Computed values

crystal & symmetry & system & functional & remark & result \\
\hline
AlRh & No. 221 & H atoms dispersed at random in the lattice interstices, 6.1 per 100 lattice sites, atoms at rest, averaged over directions & LDA + Kubo-Greenwood on PBEsol geometries & not checked against measurements & ρ$_{res}$ 24.5 micro-ohm cm; specific residual resistivity of the defects ρ$_0$/c 4.0 μΩ cm per % of sites \\
disordered RuO2 layer on Ru(0001), with 3.8 OH per nm² (a model of ruthenium's native oxide) & - & MoCl5 adsorbed, 1.57 nm² cell & r2SCAN+rVV10 & not checked against measurements; includes a change of the surface's moments; includes a rearrangement of the surface; one patch of a glass that a learned potential made & molecular ΔE$_{ads}$ (negative for binding) -2.69 eV \\
Mo(N(CH$_3$)$_2$)2 adsorbate on the Si-terminated Mo$_3$Si(110) slab & - & - & r2SCAN+rVV10//rev-vdW-DF2 & the same calculation in rev-vdW-DF2 missed its lab check & formation energy w.r.t. Mo(s) + CH$_4$(g) + NH$_3$(g) + H$_2$(g) 2.78 eV \\
amorphous TiO$_2$ surface bearing 4.1 OH groups per nm² & - & reaction O-H* + HfCp2Cl2 → O-Hf(C5H5)2Cl* + HCl (HfCp2Cl2 = dichlorobis(cyclopentadienyl)hafnium), 1.46 nm² cell & ωB97M-V//r2SCAN+rVV10 & not checked against measurements; one patch of a glass that a learned potential made & ΔE$_r$ for forming the adsorbed products from the non-interacting reactants -1.05 eV; reaction energy from the separated reactants to the separated products -0.46 eV; reaction energy from the separated reactants to the separated products, with the surface annealed -0.65 eV; desorption energy of the gaseous by-product 0.58 eV \\